Calculated properties

When wurtzite AlN with 16.7% In on the cation sublattice ((0001) film, in-plane biaxial strain 0%, a single quasi-random Al₄₀In₈N₄₈ configuration) is calculated with r2SCAN+rVV10 (remark: not checked against measurements), the static k value perpendicular to the c-axis at fixed strain is 8.40 and the static relative permittivity ε_r along c at constant strain is 9.78.
When GaN (wurtzite), Be content 25% and Hf content 25% of cation sites (unstressed, disorder represented by a single Ga₂₄Be₁₂Hf₁₂N₄₈ quasirandom cell) is calculated with PBEsol (remark: not checked against measurements), the static k value perpendicular to the c-axis at fixed strain is 12.35 and the static relative permittivity ε_r along c at constant strain is 19.79.
We ran r2SCAN on wurtzite Al₀.₇₅Sc₀.₂₅N with 16.7% Ga on the cation sublattice (unstressed, disorder represented by a single Al₂₈Sc₁₂Ga₈N₄₈ quasirandom cell) and found that its static k value perpendicular to the c-axis at fixed strain is 9.38 and its static relative permittivity ε_r along c at constant strain is 12.02.
When wurtzite Al₀.₆₇Sc₀.₃₃N with 8.33% La on the cation sublattice ((0001) film, in-plane biaxial strain 0%, a single quasi-random Al₂₈Sc₁₆La₄N₄₈ configuration) is calculated with PBEsol (remark: not checked against measurements), the static k value perpendicular to the c-axis at fixed strain is 11.91 and the static relative permittivity ε_r along c at constant strain is 16.21.